Calculated properties

triclinic Bi24ReSe24Te23 (P1) by r²SCAN+rVV10 -> E_form -0.23 eV atom⁻¹
trigonal Mn4O9Ta2 (P-3c1) by r2SCAN meta-GGA -> magnetization M 0.00 μ_B/atom
Sr2YbTaO6 (P21/c) by r2SCAN meta-GGA (remark: the magnetic order is undecided) -> magnetization M 0.00 μ_B/atom
tetragonal CuNi2 (I4/mmm) by r2SCAN meta-GGA -> magnetization M 0.00 μ_B/atom
monoclinic FeNbTe3 (P2_1/m), double counting: following, kelvin: 600 by r²SCAN+DMFT at 600 K, paramagnetic -> PM-state E_gap (DMFT) 0.0 eV, largest instantaneous local magnetic moment along one axis from DMFT 3.22 Bohr magnetons
orthorhombic SSbSc2 (Pnma), (210)-oriented surface by r²SCAN+rVV10 -> WF 3.57 eV
Ba2HfTiO6 (Fm-3m), (100) surface by r²SCAN+rVV10 -> surface energy per unit area 1.43 J m⁻²
orthorhombic O7V3Zn (Pnma) by r²SCAN+U -> magnetization M 0.27 μ_B/atom
orthorhombic O8SnTi3 (Cmmm) by HSE06 hybrid DFT -> magnetization M 0.00 μ_B/atom
orthorhombic Cl6CsKPb2 (Amm2) by HSE06 hybrid DFT -> calculated smallest direct band-gap energy Eg,dir 3.19 eV
tetragonal AlMg3Pt4 (P4/mmm) by r2SCAN meta-GGA -> volume 15.2 Å^3/atom
MgVSi2O6 (C2/c) by r²SCAN+U -> max. atomic moment 2.22 Bohr magnetons, saturation magnetic polarisation Js 0.00 T, E(lowest non-FM order) − E(FM) -120 meV per magnetic atom
orthorhombic ClCrO (Pmmn) by r²SCAN+U+rVV10 -> calculated band-gap energy 1.87 eV [experiment: band gap 2.8 eV]
kesterite-type Cu2MgS4Sn, (112)-oriented surface by r2SCAN meta-GGA (remark: may be polar) -> surface energy per unit area 0.57 J m⁻²
Zr5Hg3 (I4/mcm) by r2SCAN meta-GGA -> volume 22.0 Å^3/atom
monoclinic Cd2Ge2P3Sb (C2), compare: mixture by PBEsol against the same mixture relaxed again -> PBEsol decomposition energy ΔE_decomp (compound minus competing-phase mixture) 44 meV/atom